Computed values

Q: What does r2SCAN ΔSCF on r2SCAN+rVV10 geometries give for an O atom (in ClMoO2; bonded to Mo, and to Zr of the surface; one of 2 alike) of the adsorbed product of the step O-H* + MoO2Cl2 → O-MoO2Cl* + HCl on hydroxylated monoclinic ZrO2(-111) surface (4.5 bridging OH/nm²) (coverage 0.75 per nm²) (remark: not checked against measurements; the product may have lower forms)?
A: The O 1s BE shift (reference: O attached to Mo in MoO2Cl2 vapor) is -2.92 eV, the O 1s BE shift, initial-state part (reference: O bonded to Mo in gas-phase MoO2Cl2) is -1.39 eV and the screening term in ΔE_B(O 1s) relative to Mo-bound O in MoO2Cl2(g) is -1.53 eV.

Task: estimate the PBE0-D3(BJ)//ωB97X-D3(BJ) result for the gas-phase ion-pair formation e⁻ + AlCl3(py) → AlCl3⁻ + pyridine⁺ + e⁻ (py: pyridine) (remark: not checked against measurements).
Answer: thermodynamic threshold energy at 0 K 9.26 eV

Task: estimate the rev-vdW-DF2 result for the reaction TaCp(CO)2* → Ta(CO)2* + (Cp)* on Si-terminated TaSi2(10-12) (remark: this method puts whole depositions too far uphill; the surface itself rearranges).
Answer: reaction energy for separately adsorbed reactants and products 1.14 eV

Q: What does ωB97M-V//ωB97X-D3(BJ) give for gaseous Si(NH2)(OMe) (name: amido(methoxo)silicon) (remark: not checked against measurements; more diffuse functions might bind the anion more; the ion is at best metastable)?
A: The EA_adiab is -0.61 eV and the anion VDE is 0.15 eV.

Q: What does DFT (PBEsol) give for C49 titanium disilicide (r2SCAN structure, axes a < c < b)?
A: The specific Sharvin conductance, (001) plane is 0.374 ×10¹⁵ S/m², the specific Sharvin conductance, (100) plane is 0.367 ×10¹⁵ S/m², the specific Sharvin conductance, (010) plane is 0.227 ×10¹⁵ S/m², the specific Sharvin conductance, (110) plane is 0.361 ×10¹⁵ S/m², the specific Sharvin conductance, (101) plane is 0.380 ×10¹⁵ S/m² and the specific Sharvin conductance, (011) plane is 0.368 ×10¹⁵ S/m².

Task: estimate the LAK on r2SCAN geometries result for an O atom (neighbours Ga at 1.81 Å (which has 3 O), In at 2.11 Å (5 O), In at 2.15 Å (6 O); 2.98 Å from the defect) at an O vacancy (charge +1; the missing O was bonded to 2 In and 2 Ga; nearest metals Ga at 1.8 Å, Ga at 2.2 Å, In at 2.5 Å, In at 2.6 Å and In at 3.6 Å) in In-Ga-O in the amorphous phase (In:Ga at. ratio 3:1) (remark: a learned potential made the glass; it may ionize in a larger cell; this form is never the stable one in HSE06).
Answer: s-orbital spin population in the atom's PAW sphere 0.007 electrons and p-orbital spin population in the atom's PAW sphere 0.048 electrons

Task: estimate the DFT (r2SCAN) result for Ti on Ge's site in diamond-cubic Ge [Fd-3m] (at the measured lattice, charge 0, atom: Ge with 3 Ge at 2.45 Å and 1 Ti at 2.52 Å, 2.5 Å from the defect).
Answer: QTAIM atomic charge of Ge in the ground state -0.36 e and change in Ge Bader charge relative to the perfect crystal -0.36 e

Q: What does LAK + Boltzmann transport give for thin melt-quenched TiN film on fcc Cu(110) (layer of 44 atoms per nm², mean of 2 samples, 108 Å² surface cell) (remark: the same calculation in r2SCAN missed its lab check; a learned potential made the layer; so thin a layer can crystallize, which makes the result depend on the cell)?
A: The diffuse scattering fraction 1 - p (0 for specular scattering) is 0.915, the resistivity size-effect coefficient per surface, Δρ × t, thick-film limit, average over current directions is 12.06 μΩ cm nm, the thickness-normalized surface resistivity contribution, Δρ·t per surface, thick film, [1-10] current direction is 11.70 μΩ cm nm and the thickness-normalized surface resistivity contribution, Δρ·t per surface, thick film, [001] current direction is 12.43 μΩ cm nm.

Task: estimate the optB88-vdW//rev-vdW-DF2 result for the decomposition of chemisorbed or physisorbed CH3CH to surface-bound CH2CH and H on Al/Ni-terminated NiAl(110) (remark: not checked against measurements).
Answer: reaction energy for separately adsorbed reactants and products -0.02 eV

Task: estimate the CCSD(T)//ωB97X-D3(BJ) result for the gas-phase dissociation InMeF2 → InF2 + CH3 (remark: not checked against measurements).
Answer: BDE at 0 K 2.75 eV

Task: estimate the hybrid DFT (HSE06) result for an N-vacancy defect near the interface of pseudomorphically strained Al0.25Ga0.75N on GaN(0001) (1.6 Å into the GaN from interface 1, the Ga face, (0001), of GaN against Al0.25Ga0.75N) (remark: one site in one model; a metastable level; this method missed its lab check).
Answer: +3/+2 trap level above the GaN valence band edge 0.50 eV and +2/+1 trap level above the GaN valence band edge 0.41 eV

Task: estimate the r2SCAN+rVV10//rev-vdW-DF2 result for the reaction CH2CH* → C2H2* + H* on Rh(111) (remark: the same calculation in rev-vdW-DF2 missed its lab check; the slab's lower magnetic state isn't used).
Answer: activation barrier relative to the adsorbed reactant 0.21 eV

Task: estimate the r2SCAN+rVV10 result for initially bare AlN(10-10), after adsorbing 6.5 HBr per nm² (0.93 nm² cell) (remark: from a provisional projection).
Answer: Br-Al ICOHP (avg.), added Br attached to 1 Al -6.69 eV and mean BO(Br–Al) by ICOBI, added Br bonded to 1 Al 0.88

Task: estimate the DFT (r2SCAN) result for (111) cleavage through a layer of substitutional Hf on Cu sites in copper [Fm-3m] (4.52 Hf per nm² or 1 per 4 primitive cells of the plane, neutral cell, cut between atomic planes 2.06 Å apart).
Answer: rigid decohesion energy at an opening of 0.25 Å 0.259 J/m^2, rigid decohesion energy at an opening of 0.45 Å 0.647 J/m^2, rigid decohesion energy at an opening of 0.5 Å 0.751 J/m^2, rigid decohesion energy at an opening of 0.65 Å 1.058 J/m^2, rigid decohesion energy at an opening of 0.9 Å 1.525 J/m^2 and rigid decohesion energy at an opening of 1.4 Å 2.197 J/m^2

Task: estimate the ωB97M-V/C-PCM//B3LYP-D4 with no outer waters result for the conversion of [Zn(H2O)6]²⁺ to the neutral complex [Zn(SO3)(H2O)5] in aqueous solution by uptake of SO3²⁻ and loss of H2O (ligand, in any protonation state: sulfite) (remark: the same calculation in ωB97M-V/SMD missed its lab check).
Answer: log10 of the stability constant at 25 °C 21.7

Task: estimate the ωB97M-V//ωB97X-D3(BJ) result for the gas-phase dissociation CF2=CFCH=CH2⁻ → CH2CHCFCF + F⁻ (parent molecule: 1,1,2-trifluoro-1,3-butadiene) (remark: not checked against measurements).
Answer: dissociation energy (T = 0 K) 2.25 eV

Q: What does DFT (r2SCAN) give for a free-standing 0.62 nm thick (100) film of Au [Fm-3m] (3 atomic layers, 300 K, current along [011]) (remark: not checked against measurements)?
A: The width-normalised ballistic conductance for a chemical potential shift of -0.2 eV is 7.35 G₀/nm, the width-normalised ballistic conductance for a chemical potential shift of -0.1 eV is 7.53 G₀/nm, the width-normalised ballistic conductance for a chemical potential shift of +0.1 eV is 7.77 G₀/nm and the width-normalised ballistic conductance for a chemical potential shift of +0.2 eV is 7.98 G₀/nm.

Q: What does RPBE//rev-vdW-DF2 give for SiF3N(CH3)2(ads) → N(CH3)2(ads) + SiF3(ads) on CoSi2(111) with Si termination (remark: only an estimate, as no saddle converged; the reactant is unbound in this method, so this means little)?
A: The activation barrier relative to the adsorbed reactant is 1.41 eV.

Task: estimate the PBE0-D3(BJ)//ωB97X-D3(BJ) result for the AsF2 + H⁻ channel of DEA to gaseous AsHF2 (remark: not checked against measurements).
Answer: thermodynamic threshold energy at 0 K 2.16 eV

Task: estimate the LAK on r2SCAN geometries result for an O vacancy (charge +1; the missing O was bonded to 1 In and 2 Ga; nearest metals Ga at 1.7 Å, In at 2.0 Å, Ga at 2.4 Å, Zn at 2.7 Å and Ga at 3.6 Å) in amorphous mixed oxide of indium, gallium and zinc in the atomic proportions 1:2:1 (remark: not checked against measurements; a learned potential made the glass; this form is never the stable one in HSE06).
Answer: second-moment width √M_2 of the full In, Ga and H ESR hyperfine envelope 129.2 mT, RMS field spread σ_B of the whole In, Ga and H EPR hyperfine pattern about its center of gravity (largest single-nucleus contribution excluded) 63.0 mT and spin delocalization (participation ratio, fraction of the ~170-atom cell) 0.051

Q: What does ωB97X-D3(BJ) give for the transition state of the gas-phase silylation Ir(C2H4)2Cp + SiH4 → Ir(C2H4)2(SiH3) + CpH (singlet path, step 2 of 2)?
A: The iridium–carbon distance for the bond that the reaction cleaves is 2.24 Å, the Mayer bond order (MBO) of the Ir–C bond cleaved during the reaction is 0.83, the hydrogen–silicon distance for the bond that the reaction cleaves is 2.44 Å, the Mayer bond order (MBO) of the H–Si bond cleaved during the reaction is 0.07, the d(Ir–Si) for the bond formed by the reaction is 2.30 Å and the Mayer bond order of the Ir–Si bond formed in the reaction is 1.04.

Task: estimate the HISS result for a regular Ga-O bond near the interface of amorphous SiO2 on β-Ga2O3(-201) (0.0 Å into the β-Ga2O3 from interface 1, total charge 0, reaction: Ga-O + H2 → Ga-H + H-O) (remark: one path at one site in one model; the bonds that change differ from those named; not checked against measurements).
Answer: forward activation energy 0.05 eV, reverse barrier 1.14 eV and reaction energy, ΔE -1.09 eV

Q: What does LAK on r2SCAN geometries give for a Zn atom (with a share of the trapped electrons; neighbours O at 2.01, 2.03 and 2.05 Å; nearest metal In at 2.70 Å; 3.5 Å from the defect) at interstitial H (charge -1; as a hydroxyl; nearest metals Ga at 2.3 Å, Ga at 2.4 Å, Ga at 2.5 Å, In at 2.5 Å and In at 2.8 Å) in amorphous mixed oxide of indium, gallium and zinc in the atomic proportions 2:3:1 (remark: such values missed their lab check; a learned potential made the glass; it may ionize in a larger cell; metals trap two of the electrons, and in HSE06 such forms are almost never as stable as charge +1)?
A: The ⁶⁷Zn NQCC (C_Q) is 13.6 MHz and the asymmetry parameter η of the electric field gradient tensor is 0.18.

Q: What does hybrid DFT (HSE06) give for carbon substituting for selenium in a free-standing black-phosphorus-like puckered GeSe monolayer (remark: such values missed their lab check)?
A: The (0/-1) level relative to the valence band maximum is 1.11 eV, the (0/-1) level's depth below the conduction band minimum is 0.79 eV, the Fermi-level position of the 0/-1 charge-state transition, with the vacuum level as zero is -4.00 eV, the (-1/-2) level relative to the valence band maximum is 1.81 eV, the (-1/-2) level's depth below the conduction band minimum is 0.10 eV and the Fermi-level position of the -1/-2 charge-state transition, with the vacuum level as zero is -3.30 eV.

Q: What does RPBE//rev-vdW-DF2 give for cyclopentadienyl on the Ru(10-11) surface (0.93 nm² cell) (remark: not checked against measurements)?
A: The average formation energy per adsorbate at a coverage of 1.1 nm⁻², relative to gas-phase CH4 and H2 is 5.35 eV, the average formation energy per adsorbate at a coverage of 2.2 nm⁻², relative to gas-phase CH4 and H2 is 5.42 eV and the average formation energy per adsorbate at a coverage of 3.2 nm⁻², relative to gas-phase CH4 and H2 is 5.82 eV.

Q: What does r2SCAN+rVV10 give for polar orthorhombic (Pca21) HfO2 with Eu on 12.5% of the cation sites and compensating vacancies on 3.12% of the O sites (stress-free, one quasi-random Hf28Eu4O62 cell, single domain, axis 1 the long one and 3 along the polarization as counted from fluorite)?
A: The frozen-ion piezoelectric stress coefficient e33 is 0.50 C m⁻², the ion-relaxation contribution to e33 is -1.36 C m⁻² and the clamped-ion elastic modulus C33 is 428 GPa.

Q: What does DFT (r2SCAN) give for a Ga atom (neighbours O at 1.86, 1.89, 1.95, 1.95 and 1.99 Å; nearest metal Ga at 2.81 Å; 4.81 Å from the defect) at an O vacancy (charge +1; the missing O was bonded to 2 Ga and 1 Zn; nearest metals Zn at 1.9 Å, Ga at 2.1 Å, Ga at 2.3 Å, Ga at 3.5 Å and Zn at 3.8 Å) in Ga-Zn-O in the amorphous phase (Ga:Zn at. ratio 2:1) (remark: a learned potential made the glass; this form is never the stable one in HSE06)?
A: The s-orbital spin population in the atom's PAW sphere is 0.002 electrons, the p-orbital spin population in the atom's PAW sphere is 0.003 electrons and the on-site d spin population (PAW sphere) is 0.001 electrons.

Q: What does ωB97M-V//ωB97X-D3(BJ) give for the gas-phase conversion of GeH4 to GeH3SiH3 via silylation by Si2H6 with release of SiH4?
A: The κ_Eckart (highest TS, 100 °C) is 1.4, the κ_Eckart (highest TS, 200 °C) is 1.2, the κ_Eckart (highest TS, 300 °C) is 1.1 and the κ_Eckart (highest TS, 400 °C) is 1.1.

Q: What does DFT (r2SCAN) give for an unsupported (100) film with a thickness of 0.72 nm, made of nickel disilicide [Fm-3m] (5 atomic layers, both faces Si-terminated) (remark: this method missed its lab check on elements' work functions)?
A: The work function is 5.02 eV.

Task: estimate the transition-state theory on ωB97M-V//r2SCAN+rVV10 result for (tert-butyl)phosphine adsorbed on amorphous SiO2 surface with an OH density of 4.1 nm⁻² (1.45 nm² cell, gas at 10 Pa) (remark: not checked against measurements; one patch of a glass that a learned potential made; the slab has a lower form).
Answer: base-10 logarithm of the equilibrium fractional coverage of the intact adsorbate at 250 °C, without reactions -5.4

Q: What does DD-r2SCAN give for a Si-site vacancy (VSi) in 4H-silicon carbide (in its lowest form at each charge) (remark: not checked against measurements)?
A: The ΔV_rel (q = -1, E_F = E_V) is 2.5 Å^3, the relaxation volume (charge state -1, electron reservoir at the CBM) is 2.0 Å^3, the formation energy shift per percent of tensile biaxial (001) strain, q = -1, at E_F = E_V is -35 meV/% and the slope of defect formation energy vs. tensile strain, uniaxial stress along [100], charge -1, Fermi level at the valence band edge is -14 meV/%.

Task: estimate the r2SCAN + Boltzmann transport with a constant mean free path result for beta-IrSn4 (r2SCAN structure) (remark: this method missed its lab check; the bands' parts of the mean Hall coefficient nearly cancel, so unequal scattering could change even its sign).
Answer: weak-field ordinary Hall coefficient at 295 K with the magnetic field along the a axis 2.84 ×10⁻¹⁰ m³/C, ordinary Hall resistivity per unit field ρ_H/B at 295 K for weak B along c (negative for electron-like conduction) 3.04 ×10⁻¹⁰ m³/C and ordinary Hall coefficient R_0 in the weak-field limit at 295 K, averaged over directions (negative for electron-like carriers) 2.91 ×10⁻¹⁰ m³/C